{"formula": "cubic Y6Ga2N", "sg": "Fm-3m", "xc": "r2SCAN", "volumetric mass density [g/cm³]": 5.29, "decomposition energy (negative if stable) [meV atom⁻¹]": 122, "cohesion energy [eV atom⁻¹]": 4.59, "DOS at EF [per eV per atom]": 0.67}
{"formula": "monoclinic Zr5TaC6 (131)", "sg": "C2/m", "xc": "r2SCAN", "surface energy σ [J/m2]": 1.65}
{"formula": "KIn4", "sg": "I4/mmm", "xc": "r2SCAN+rVV10", "formation enthalpy [eV atom⁻¹]": -0.24}
{"formula": "monoclinic Ta2Ni9Cu", "sg": "C2/m", "xc": "r2SCAN", "mean atomic volume [Å3/atom]": 11.6}